First-principles data

crystal, space group, case, functional, remark, result
Ac4N2O2BrCl, Cm, -, r2SCAN meta-GGA, -, ε∞ (isotropic average) 4.577; zero-frequency electronic refractive index (directional average) 2.139
Sc₂Co₂MnFeGe₄, C222, -, r2SCAN meta-GGA, "not the ground state; doubtful: the cells may be in different spin or electronic states, so their differences needn't come from the stated change", mixing energy relative to ScCoFeGe₂ and ScCoMnGe₂ in the I-4m2 structure -31.64 meV atom⁻¹
InGa₂AlO₆, R-3, at 2.5 GPa, DFT (PBEsol), doubtful, c-axis component of the lattice thermal conductivity tensor at 300 K 7.030 W/(m·K)
K₂ScBO₄, I-4, -, optPBE-vdW, -, E_form -2.62 eV/atom
CuIn4AlTe8, P-42m, -, DFT-LDA, doubtful: the gap is so narrow that the bands may be inverted, average electron effective mass 0.27 m₀
Ba₄MgS₅, R-3m, -, mBEEF, -, volume per atom 29.9 A^3/atom
AgCuIn2Te4, I-4, at 4 GPa, HSE06 hybrid DFT, -, "calculated direct gap Eg,dir 1.198 eV"
BaCu₄As₂, Cmmm, at 15 GPa, PET-OMAD-S (machine-learned potential), -, lowest zone-center optical phonon frequency (negative if imaginary) 44.80 1/cm